Simulation summary

crystal  symmetry  system  theory  result
Cs2AgNbTe4  Fddd  (011) surface  r²SCAN+rVV10  specific surface energy 0.20 J m-2
Ca2PtO4(201) surface  No. 65  -  DFT (r2SCAN)  specific surface energy 0.95 J m-2
sulvanite-type Cu3TaTe4  -  -  hybrid DFT (HSE06)  calculated band gap 1.72 eV
Co7Pt(111) surface  No. 225  -  RPBE  ΔE_N (RPBE) -0.16 eV
RhGa5  No. 140  -  DFT (r2SCAN)  compression modulus 97 GPa
BaInAlSe4  No. 125  -  r²SCAN+rVV10  minimum CB to CB+1 separation ΔE_min around the CBM 1.93 eV; electron effective mass in the lightest direction 0.20 m0; electron effective mass in the heaviest direction 0.41 m0; energy of the lowest opposite-spin conduction state above the conduction band minimum 0.00 eV; energy of the next band above the CBM at the same k-point, relative to the CBM 2.13 eV; minimum VB1–VB2 splitting over states near the VBM 0.00 eV
Sr2GdOsO6  C2/m  -  DFT (r2SCAN)  compression modulus 148 GPa
Ge2As2Te5  No. 164  -  r²SCAN+D4  formation enthalpy 0.00 eV per atom